Computed values

## amorphous InGaZnO4 of low density (5.53 g/cm³), O atom (neighbours Ga at 1.86 Å (which has 4 O), Zn at 1.96 Å (4 O), Zn at 2.00 Å (4 O), Zn at 2.24 Å (4 O); 2.81 Å from the defect) at interstitial H (charge -1; as H on metal; nearest metals Zn at 1.6 Å, Ga at 2.0 Å, Zn at 3.0 Å, Zn at 3.1 Å and In at 3.2 Å)
HSE06 ΔSCF on r²SCAN geometries results
remark: not checked against measurements; a learned potential made the glass; usually not the lowest form at this charge; without the cell's charged background, about 0.2 eV higher per unit of positive charge
core-level O 1s binding-energy shift (relative to its element's mean in the defect-free film): 0.16 eV

## bare, unpassivated (1̄11) surface of the monoclinic polymorph of HfO₂, O atom (bonded to N, and to Hf of the surface) of intact adsorbed N2O, surface coverage 0.76 nm⁻²
r²SCAN ΔSCF on r²SCAN+rVV10 geometries results
remark: not checked against measurements; less sure, as electrons probably drifted into a level that the hole pulls down
core-level O 1s binding-energy shift (relative to O bonded to N in gaseous N2O): -0.65 eV
final-state (screening) part of the O 1s shift (relative to O bonded to N in gaseous N2O): -1.65 eV